| Formula | Space group | Theory | Result |
|---|---|---|---|
| α-EuB₂O₄ | - | HSE06 hybrid DFT | Λ at κ_cum/κL = 0.5 (HSE06 phonon BTE, 300 K) 7.0 nm; four-phonon scattering fraction for heat-carrying phonons at 300 K (BTE, HSE06) 20.0 % |
| Ga2 Mn3 O8 | #12 | HSE06 hybrid DFT | Λ at κ_cum/κL = 0.5 (HSE06 phonon BTE, 300 K) 64.5 nm; four-phonon scattering fraction for heat-carrying phonons at 300 K (BTE, HSE06) 11.4 % |
| Cu1 Gd2 K1 S4 | #63 | HSE06 hybrid DFT | Λ at κ_cum/κL = 0.5 (HSE06 phonon BTE, 300 K) 33.4 nm; four-phonon scattering fraction for heat-carrying phonons at 300 K (BTE, HSE06) 14.2 % |
| Sc2SiS | Cmcm | HSE06 hybrid DFT | Λ at κ_cum/κL = 0.5 (HSE06 phonon BTE, 300 K) 31.8 nm; four-phonon scattering fraction for heat-carrying phonons at 300 K (BTE, HSE06) 10.9 % |
| Fe2 Na3 O6 Tl1 | #12 | HSE06 hybrid DFT | Λ at κ_cum/κL = 0.5 (HSE06 phonon BTE, 300 K) 26.9 nm; four-phonon scattering fraction for heat-carrying phonons at 300 K (BTE, HSE06) 6.2 % |
| RbGd2CuS4 | Cmcm | HSE06 hybrid DFT | Λ at κ_cum/κL = 0.5 (HSE06 phonon BTE, 300 K) 33.7 nm; four-phonon scattering fraction for heat-carrying phonons at 300 K (BTE, HSE06) 12.7 % |
| Cr1 O2 | #62 | HSE06 hybrid DFT | Λ at κ_cum/κL = 0.5 (HSE06 phonon BTE, 300 K) 52.4 nm; four-phonon scattering fraction for heat-carrying phonons at 300 K (BTE, HSE06) 2.6 % |
| Ge1 O9 V3 | #9 | HSE06 hybrid DFT | Λ at κ_cum/κL = 0.5 (HSE06 phonon BTE, 300 K) 7.4 nm; four-phonon scattering fraction for heat-carrying phonons at 300 K (BTE, HSE06) 33.1 %; κL/κL,bulk for a grain size of 50 nm (HSE06, 300 K) 81.9 % |
| Au1 Te1 Y2 | #63 | HSE06 hybrid DFT | Λ at κ_cum/κL = 0.5 (HSE06 phonon BTE, 300 K) 14.5 nm; four-phonon scattering fraction for heat-carrying phonons at 300 K (BTE, HSE06) 10.7 %; κL enhancement of the isotopically pure crystal over natural abundance at 300 K in HSE06 1.02 % |
| Cu1 Gd1 S2 | #14 | HSE06 hybrid DFT | Λ at κ_cum/κL = 0.5 (HSE06 phonon BTE, 300 K) 34.4 nm; four-phonon scattering fraction for heat-carrying phonons at 300 K (BTE, HSE06) 17.8 % |
| Hg3 Te4 Zn1 | #121 | HSE06 hybrid DFT | Λ at κ_cum/κL = 0.5 (HSE06 phonon BTE, 300 K) 63.1 nm; four-phonon scattering fraction for heat-carrying phonons at 300 K (BTE, HSE06) 29.0 %; κL enhancement of the isotopically pure crystal over natural abundance at 300 K in HSE06 0.2 % |
| Fe1 N2 Sr1 | #2 | HSE06 hybrid DFT | Λ at κ_cum/κL = 0.5 (HSE06 phonon BTE, 300 K) 20.2 nm; four-phonon scattering fraction for heat-carrying phonons at 300 K (BTE, HSE06) 8.7 %; κL/κL,bulk for a grain size of 50 nm (HSE06, 300 K) 68.4 % |
| Mn2CrSbO6 | P21/c | HSE06 hybrid DFT | Λ at κ_cum/κL = 0.5 (HSE06 phonon BTE, 300 K) 44.2 nm; four-phonon scattering fraction for heat-carrying phonons at 300 K (BTE, HSE06) 23.5 % |
| B1 Mn2 O4 | #14 | HSE06 hybrid DFT | Λ at κ_cum/κL = 0.5 (HSE06 phonon BTE, 300 K) 22.3 nm; four-phonon scattering fraction for heat-carrying phonons at 300 K (BTE, HSE06) 10.2 % |
| O6 Sr2 Ta1 V1 | #87 | HSE06 hybrid DFT | Λ at κ_cum/κL = 0.5 (HSE06 phonon BTE, 300 K) 10.1 nm; four-phonon scattering fraction for heat-carrying phonons at 300 K (BTE, HSE06) 14.3 % |
| Ba2 Cu3 O5 | #65 | HSE06 hybrid DFT | Λ at κ_cum/κL = 0.5 (HSE06 phonon BTE, 300 K) 18.4 nm; four-phonon scattering fraction for heat-carrying phonons at 300 K (BTE, HSE06) 6.8 %; κL/κL,bulk for a grain size of 50 nm (HSE06, 300 K) 63.4 % |
| In2 Se1 Sn1 | #122 | HSE06 hybrid DFT | Λ at κ_cum/κL = 0.5 (HSE06 phonon BTE, 300 K) 86.9 nm; four-phonon scattering fraction for heat-carrying phonons at 300 K (BTE, HSE06) 14.7 % |
| Co2 Cu1 O8 P2 | #2 | HSE06 hybrid DFT | Λ at κ_cum/κL = 0.5 (HSE06 phonon BTE, 300 K) 52.4 nm; four-phonon scattering fraction for heat-carrying phonons at 300 K (BTE, HSE06) 6.4 % |
| Ge4 O9 Ra1 | #150 | HSE06 hybrid DFT | Λ at κ_cum/κL = 0.5 (HSE06 phonon BTE, 300 K) 19.4 nm; four-phonon scattering fraction for heat-carrying phonons at 300 K (BTE, HSE06) 8.3 % |
| Sc7Au2Te2 | Imm2 | HSE06 hybrid DFT | Λ at κ_cum/κL = 0.5 (HSE06 phonon BTE, 300 K) 40.8 nm; four-phonon scattering fraction for heat-carrying phonons at 300 K (BTE, HSE06) 6.6 % |
| As2 Mn1 O6 | #162 | HSE06 hybrid DFT | Λ at κ_cum/κL = 0.5 (HSE06 phonon BTE, 300 K) 32.5 nm; four-phonon scattering fraction for heat-carrying phonons at 300 K (BTE, HSE06) 8.0 % |
| Mo1 O3 Y1 | #62 | HSE06 hybrid DFT | Λ at κ_cum/κL = 0.5 (HSE06 phonon BTE, 300 K) 4.3 nm; four-phonon scattering fraction for heat-carrying phonons at 300 K (BTE, HSE06) 24.9 % |
| ilmenite-type MnTiO₃ | - | HSE06 hybrid DFT | Λ at κ_cum/κL = 0.5 (HSE06 phonon BTE, 300 K) 38.9 nm; four-phonon scattering fraction for heat-carrying phonons at 300 K (BTE, HSE06) 7.8 % |
| Ge1 Ni1 O3 | #148 | HSE06 hybrid DFT | Λ at κ_cum/κL = 0.5 (HSE06 phonon BTE, 300 K) 66.5 nm; four-phonon scattering fraction for heat-carrying phonons at 300 K (BTE, HSE06) 3.3 % |
| Cd1 Cr1 I1 O6 | #149 | HSE06 hybrid DFT | Λ at κ_cum/κL = 0.5 (HSE06 phonon BTE, 300 K) 27.0 nm; four-phonon scattering fraction for heat-carrying phonons at 300 K (BTE, HSE06) 8.8 % |
| Ca1 Fe3 O5 | #63 | HSE06 hybrid DFT | Λ at κ_cum/κL = 0.5 (HSE06 phonon BTE, 300 K) 16.9 nm; four-phonon scattering fraction for heat-carrying phonons at 300 K (BTE, HSE06) 9.9 % |
| F2 Li2 Mn1 O8 P2 V1 | #2 | HSE06 hybrid DFT | Λ at κ_cum/κL = 0.5 (HSE06 phonon BTE, 300 K) 9.4 nm; four-phonon scattering fraction for heat-carrying phonons at 300 K (BTE, HSE06) 19.5 % |
| Cu1 Fe1 O3 | #148 | HSE06 hybrid DFT | Λ at κ_cum/κL = 0.5 (HSE06 phonon BTE, 300 K) 60.5 nm; four-phonon scattering fraction for heat-carrying phonons at 300 K (BTE, HSE06) 4.2 % |
| CaLa2CoO6 | R-3 | HSE06 hybrid DFT | Λ at κ_cum/κL = 0.5 (HSE06 phonon BTE, 300 K) 5.2 nm; four-phonon scattering fraction for heat-carrying phonons at 300 K (BTE, HSE06) 12.8 % |
| Hf1 Te4 | #124 | HSE06 hybrid DFT | Λ at κ_cum/κL = 0.5 (HSE06 phonon BTE, 300 K) 48.5 nm; four-phonon scattering fraction for heat-carrying phonons at 300 K (BTE, HSE06) 2.8 % |
| LiCa2FeN2 | P42/mnm | HSE06 hybrid DFT | Λ at κ_cum/κL = 0.5 (HSE06 phonon BTE, 300 K) 22.9 nm; four-phonon scattering fraction for heat-carrying phonons at 300 K (BTE, HSE06) 8.2 % |
| In2GeTe | I-42d | HSE06 hybrid DFT | Λ at κ_cum/κL = 0.5 (HSE06 phonon BTE, 300 K) 96.7 nm; four-phonon scattering fraction for heat-carrying phonons at 300 K (BTE, HSE06) 19.0 % |